DFT results

AlScN2 [P3m1, #156], neutral N vacancy (V(N)) (site 7 of 8), 48-atom supercell, elemental reference states
functional: PBE
ΔEf: 4.02 eV

tantalum phosphide (TaP) [P-6m2, #187], (11-20)-oriented surface, 11.6-Å-thick slab
functional: LDA (VWN)
average DOS within approximately ±0.2 eV of the Fermi level: 0.479 states/eV per atom

SnCuAg [I4/mmm, #139], (100)-oriented surface, 8.2-Å-thick slab
functional: r2SCAN
remark: doubtful: it includes the strain energy of another functional's geometry
surface energy γ: 0.83 J/m2

Ag3Ni2, (100) film, thickness ≈ 8 Å
functional: PBE
highest spin moment of any atom: 0.308 Bohr magnetons

Sr3LiSbO6 [R-3c, #167], neutral Sr vacancy (V(Sr)), 44-atom supercell, elemental reference states
functional: r2SCAN
remark: doubtful: it includes the strain energy of another functional's geometry
ΔEf: 9.37 eV

MoZrN2 [P-6m2, #187], (11-20)-oriented surface, 7.3-Å-thick slab
functional: PBEsol
work function φ: 3.84 eV

ZrV2N3 [P-3m1], (10-10) surface, 7.8 Å film
functional: r2SCAN
average DOS within approximately ±0.2 eV of the Fermi level: 0.497 states/eV per atom

Cd3SeTe2 [C2, #5]
functional: PBEsol
remark: doubtful: the average over energy may be far from the value at the Fermi level itself, and can even change the other way
average DOS within approximately ±0.4 eV of the Fermi level: 0.014 states/eV per atom

TiPdSi2 [Pmn21]
functional: PET-OMat-S (machine-learned potential)
volume per atom: 14.5 Å3/atom

GeSi3C3Sn [P3m1, #156]
functional: LDA
heat of formation: 0.32 eV/atom

TiHf2Se6 [C2/m, #12], sheet, thickness of 2 layers
functional: LDA
remark: doubtful
average DOS within approximately ±0.2 eV of the Fermi level: 0.156 states/eV per atom

Sn2ZrS4Se2 [P3m1, #156], neutral Sn self-interstitial (Sn(i)), 36-atom supercell, elemental reference states
functional: PBE+D3(BJ)
ΔEf: 0.55 eV